First-principles data

We ran r2SCAN on LiScSe2 (#164) and found that its volume per atom is 20.6 A^3/atom.
We ran LDA on Cu3PdPt2 (#123) and found that its DOS within ~0.2 eV of E_F is 0.988 states/eV per atom.
We ran r2SCAN on Au3CuV2Nb4 (#38) and found that its volume per atom is 16.3 A^3/atom.
We ran PBEsol on K3Rb3TeS2Se3 (#146) (+1.5% axial strain in the [1-100] direction) (remark: without LO-TO splitting) and found that its ω_max(Γ) is 357 1/cm.